[PBEsol on HSE06 geometries] alpha-Al2O3 in R-3c, Ge on Al's site next to a vacancy of O, charge -2, spin 1/2, about C1 symmetry, nucleus: Al with 5 O at 1.78 to 2.19 Å, 2.36 Å from the atom with the most spin: quadrupole coupling eQVzz/h of ²⁷Al = -12.3 MHz, net spin on the atom (in its Voronoi cell) = 0.053 electrons
[DFT-HSE06] wurtzite AlN, Ge atom occupying an Al lattice site, charge 0, spin 1/2, about Cs symmetry, nucleus: Al with 4 N at 1.86 to 1.90 Å, 3.17 Å from the atom with the most spin, mean of 2 alike (remark: this charge is never the stable one): quadrupole coupling eQVzz/h of ²⁷Al = 2.05 MHz, field-gradient asymmetry η = 0.72, net spin on the atom (in its Voronoi cell) = 0.009 electrons, net s spin on the atom (in its PAW sphere) = 0.001 electrons, net p spin on the atom (in its PAW sphere) = 0.002 electrons, net d spin on the atom (in its PAW sphere) = 0.002 electrons